{"compound": "potassium tellurate (K2TeO4)", "space_group": "I4/mmm, tetragonal", "method": "PBEsol", "remark": "without LO-TO splitting", "highest zone-center phonon [cm-1]": 701}
{"compound": "Ti2ZnN", "space_group": "P63/mmc, hexagonal", "method": "r²SCAN", "remark": "without LO-TO splitting", "highest zone-center phonon [cm-1]": 614}
{"compound": "monoclinic gallium(III) sulfide", "system": "-1.5% uniaxial deformation along [010]", "method": "HSE06", "lowest optical phonon at the zone centre (negative if imaginary) [cm⁻¹]": 72.49}
{"compound": "gallium arsenide (GaAs)", "space_group": "P42/mnm, tetragonal", "system": "+2.4% equibiaxial strain in (001)", "method": "Tersoff (force field)", "energy relative to the unstrained cell [meV/atom]": 6.306, "mean in-plane stress, positive in tension [GPa]": 1.831}
{"compound": "TiAs2O6Cl2", "space_group": "P-3, trigonal", "method": "SCAN0", "computed band gap [eV]": 5.6}
{"compound": "HgSc2Se2Te2", "space_group": "C2, monoclinic", "system": "+1.5% equibiaxial strain in (001)", "method": "PBEsol", "volume [Å³/atom]": 32}
{"compound": "PbHg4S5", "space_group": "Imm2", "method": "MACE-MPA-0 (machine-learned potential)", "remark": "without LO-TO splitting", "highest zone-center phonon [cm-1]": 241}
{"compound": "NaSr2AcTe2Se2", "space_group": "P2/m", "system": "+3% uniaxial strain along [010], other dimensions held", "method": "PBEsol", "remark": "without LO-TO splitting", "highest zone-center phonon [cm-1]": 165}
{"compound": "Hg5Se2Te3", "space_group": "I-4m2, tetragonal", "method": "MVS", "computed smallest direct gap [eV]": 0.674}
{"compound": "MgZnHg4Se4Te2", "space_group": "Cm, monoclinic", "method": "HSE06", "computed smallest direct gap [eV]": 0.712}
{"compound": "InAl2PAs2", "space_group": "I-4m2, tetragonal", "method": "LDA", "remark": "without LO-TO splitting", "highest zone-center phonon [cm-1]": 404}
{"compound": "TiAl2", "space_group": "P2/m, monoclinic", "method": "HSE03", "computed band gap [eV]": 0.0}
{"compound": "Ra2LaAsO6", "space_group": "Fm-3m, cubic", "method": "r²SCAN", "volume [Å³/atom]": 15}
{"compound": "tin telluride (SnTe)", "space_group": "R-3m, rhombohedral", "system": "+0.75% equibiaxial strain in (0001)", "observed": "unstrained SnTe (NaCl type, Fm-3m): band gap 0.18 eV (300 K)", "method": "HISS", "computed band gap [eV]": 0.0}
{"compound": "Y3TiN4", "space_group": "Cmmm, orthorhombic", "method": "WC", "density of states within about 0.2 eV of the Fermi level [states/eV per atom]": 0.192}
{"compound": "Al4P3As", "space_group": "I-42m, tetragonal", "system": "+2.4% uniaxial deformation along [001]", "method": "DD-r²SCANH", "computed smallest direct gap [eV]": 2.489}